First-principles data

1. OH-terminated amorphous SiO2 (4.1 OH/nm²), reaction O-H* + (O)2SiCl2* → (O)3SiCl* + HCl (later ligand exchange; following O-H* + SiCl4 → O-SiCl3* + HCl and then O-H* + O-SiCl3* → (O)2SiCl2* + HCl; the grafted Si is bonded to two O of the surface), A = 1.45 nm² per surface cell: r²SCAN+rVV10 (remark: one patch of a glass that a learned potential made) Bader partial charge of the reacting oxygen atom at the transition state -1.56 e, Bader partial charge of the reacting hydrogen atom at the transition state 0.61 e, Bader partial charge of the reacting silicon atom at the transition state 3.21 e, Bader partial charge of the reacting chlorine atom at the transition state -0.66 e